Crystal & Symmetry & Case & Functional & RPBE E$_{ads}$(H$_2$O, molecular) [eV] \\
\hline
Hf5Al3C & P63/mcm & (10-10) surface & RPBE & -0.62 \\
orthorhombic Fe$_2$Ni & Cmcm & (131) face & RPBE & -0.20 \\
monoclinic Pd$_8$Si$_2$P & C2/m & (201) face & RPBE & -0.18 \\
monoclinic Fe$_8$Al$_2$Si & C2/m & (51$\bar{1}$) face & RPBE & -0.22 \\
hexagonal ZrCoSn & P$\bar{6}$2m & (11$\bar{2}$1) face & RPBE & -0.55 \\
tetragonal YAgBi$_2$ & P4/nmm & (001) face & RPBE & -0.60 \\
tetragonal ThNi$_2$Zn$_9$ & I4$_1$/amd & (210) face & RPBE & -0.65 \\
monoclinic La$_5$Te$_7$ & C2/m & (001) face & RPBE & -0.71 \\
trigonal LiRhTe$_2$ & P$\bar{3}$m1 & (0001) face & RPBE & -0.55 \\
tetragonal ScZrN$_2$ & P4/mmm & (110) face & RPBE & -0.32 \\
ScTi4N5 & Immm & (010) surface & RPBE & -0.32 \\
monoclinic AgSn$_2$As$_3$ & Cc & (010) face & RPBE & -0.33 \\
Heusler Co$_2$FeGe & Fm$\bar{3}$m & (110) face & RPBE & -0.19 \\
tetragonal Pt$_5$PbSi & P4/mmm & (001) face & RPBE & -0.13 \\
hexagonal HfSn$_2$ & P6$_2$22 & (11$\bar{2}$1) face & RPBE & -0.63 \\
monoclinic Nd$_5$Te$_7$ & C2/m & (001) face & RPBE & -0.75 \\
tetragonal Ti$_4$NbN$_4$ & I4/m & (001) face & RPBE & -0.30 \\
tetragonal Ti$_4$N$_5$ & I4/m & (001) face & RPBE & -0.41 \\
Tb4Bi3Te & I4/mmm & (001) surface & RPBE & -0.55 \\
monoclinic Sc$_4$TiN$_5$ & C2/m & (31$\bar{2}$) face & RPBE & -0.36 \\
Ti2CN & R-3m & (10-14) surface & RPBE & -0.29 \\
monoclinic CuSn$_2$Sb$_3$ & Cc & (11$\bar{1}$) face & RPBE & -0.28 \\
rhombohedral Ba$_2$Pt & R$\bar{3}$m & (0001) face & RPBE & -0.29 \\
cubic Cu$_2$HfSn & Fm$\bar{3}$m & (110) face & RPBE & -0.63 \\